DFT results

Formula & Space group & Case & Functional & Result \\
\hline
monoclinic NaSi$_2$P$_5$ & C2/m, no. 12 & - & r2SCAN+rVV10 & formation energy -0.2 eV per atom \\
orthorhombic RbZnScTe$_3$ & Cmcm, no. 63 & - & HSE06 hybrid DFT & calculated least direct gap 1.72 eV \\
tetragonal MgIrH & P4/mmm, no. 123 & - & r2SCAN meta-GGA & volume 11 Å³ per atom \\
Zr$_2$CSe MAX phase & P6$_3$/mmc, no. 194 & - & GGA-PBEsol & magnetic moment 0.0 μB per atom \\
Ca7Tl2N2Te & Cmmm & - & r2SCAN+rVV10, from the Fermi surface & mean plasma frequency 1.16 eV \\
Cs2SiH2Cl4 & I4/mmm & start: r²SCAN & GW (G0W0 from r2SCAN) & calculated band gap 7.5 eV \\
rhombohedral LiGeBr$_3$ & R3c, no. 161 & - & r2SCAN+rVV10, averaged at 300 K & mean hole mass 0.76 mₑ \\
rhombohedral SnSb$_2$Te$_4$ & R$\bar{3}$m, no. 166 & - & r2SCAN+rVV10 with independent particles and HSE06's gap, where absorption reaches 1 per μm & photon energy at which absorption reaches 1 per μm 0.62 eV \\